Hf2SSe3, 2D sheet; DFT (PBEsol); ionization energy 5.76 eV